DFT results

crystal, system, functional, result
second transition state for Ge–Si bond cleavage by aqueous F⁻ in the SiGe cluster model Ge(OH)F2-SiH3, "3 further explicit waters, etchant at 1 mol/L, associative path; at this point: Ge-O forms, Ge-Si breaks and H transfer", B3LYP-D4/C-PCM, r(Ge–Si_leaving) 3.444 Å; imaginary frequency magnitude 211 1/cm; length of the forming Ge–O bond 1.910 Å; ∠(incoming group···central atom–leaving group) 65 degrees
second transition state in the aqueous cleavage of the Ge-Si bond of Ge(OH)3-SiH3 (a cluster model of SiGe) by F⁻ with NH4⁺, "3 further explicit waters, etchant at 1 mol/L, its parts already together, associative path; at this point: Ge-Si breaks and H transfer", B3LYP-D4/C-PCM, r(Ge–Si_leaving) 3.524 Å; imaginary frequency magnitude 76 1/cm
aqueous-phase intermediate of Ge-Si bond breaking in cluster Ge(OH)F2-SiH3 (SiGe model) by H2O, "3 further explicit waters, in pure water, associative path; at this point: adduct", B3LYP-D4/C-PCM, r(Ge–Si_leaving) 2.388 Å
first transition state in the aqueous oxidation of the Ge-Si bond of Ge(SiH3)3-SiH3 (a cluster model of SiGe) by H2O2 with F⁻, "3 further explicit waters, etchant at 1 mol/L, its parts already together, multistep oxidation; at this point: Si-F forms", B3LYP-D4/C-PCM, r(Ge–Si_leaving) 2.435 Å; imaginary frequency magnitude 116 1/cm
first saddle point on the reaction path for Ge–Si bond breaking by water with H3PO4 assistance in the water-solvated SiGe model cluster GeH(OH)2-SiH3, "3 further explicit waters, etchant at 1 mol/L, direct path with no adduct; at this point: Ge-O forms, Ge-Si breaks and H transfer", B3LYP-D4/C-PCM, r(Ge–Si_leaving) 3.381 Å; imaginary frequency magnitude 103 1/cm; length of the forming Ge–O bond 1.814 Å; ∠(incoming group···central atom–leaving group) 165 degrees
TS2 for Ge–Si bond cleavage in Ge(OH)F2-SiH3 (SiGe cluster model) by aqueous HF2⁻, "3 further explicit waters, etchant at 1 mol/L, associative path; at this point: Ge-F forms and H transfer", B3LYP-D4/C-PCM, r(Ge–Si_leaving) 2.391 Å; imaginary frequency magnitude 86 1/cm; length of the forming Ge–F bond 2.234 Å; ∠(incoming group···central atom–leaving group) 78 degrees
the third transition state in the aqueous cleavage of the Ge-Si bond of Ge(OH)3-SiH3 (a cluster model of SiGe) by NH2O⁻, "3 further explicit waters, etchant at 1 mol/L, associative path; at this point: H transfer", B3LYP-D4/C-PCM, r(Ge–Si_leaving) 4.228 Å; imaginary frequency magnitude 999 1/cm
first intermediate along the pathway for aqueous Ge–Si cleavage by HF in SiGe modeled as the Ge(SiH3)(OH)F-SiH3 cluster, "3 further explicit waters, etchant at 1 mol/L, associative path; at this point: adduct", B3LYP-D4/C-PCM, r(Ge–Si_leaving) 2.396 Å
third transition state in the aqueous oxidation of the Ge-Si bond of Ge(OSiH3)2(SiH3)-SiH3 (a cluster model of SiGe under its native oxide) by H2O2, "3 further explicit waters, etchant at 1 mol/L, multistep oxidation; at this point: Ge-O forms, O-O breaks and 2 H transfers", B3LYP-D4/C-PCM, r(Ge–Si_leaving) 3.141 Å; imaginary frequency magnitude 34 1/cm; length of the forming Ge–O bond 2.920 Å; ∠(incoming group···central atom–leaving group) 33 degrees